DFT results

BiPb3TlO5 (P4/nmm, tetragonal) by HSE06 -> calculated VBM–CBM gap 0.60 eV
PbAgOBr (P4/nmm, tetragonal) by HSE06 -> calculated direct band gap 1.19 eV
CrBeF6 (C2, monoclinic) by r2SCAN+U -> volume per atom 13.0 A^3/atom
AgRbC2 (P4/mmm, tetragonal) by a fit to the RPA's screening (on r2SCAN's bands) -> inverse screening length μ 1.17 Å⁻¹
GdMg3 (Pm-3m) by PBE -> mass density 3.70 g/cm^3, energy above the convex hull of competing phases 17 meV atom⁻¹, E_coh 2.12 eV per atom, DOS at the Fermi level 1.11 per eV per atom
HgAu2P2 (Cmcm, orthorhombic) by r2SCAN+rVV10 -> total magnetic moment per atom 0.00 Bohr magnetons per atom
GaMgSc (Cmcm, orthorhombic) by r2SCAN -> volume per atom 21.4 A^3/atom
thiogallate-type cadmium aluminum sulfide by r2SCANh -> total magnetic moment per atom 0.00 Bohr magnetons per atom
TcO2 (P21/c) by r2SCAN -> volume per atom 10.8 A^3/atom
InCu3K2S4 (C222, orthorhombic) by PBE -> total magnetic moment per atom 0.00 Bohr magnetons per atom
Ta2LuRbO7 (I-4m2, tetragonal) by HSE06 -> total magnetic moment per atom 0.00 Bohr magnetons per atom
FeTlF3 (Cmmm, orthorhombic) by r2SCAN+U fit to orders, Monte Carlo -> T_N (fit to magnetic configurations) 92 K [experimental value: FeTlF3 (Pm-3m): Néel temperature 100 K]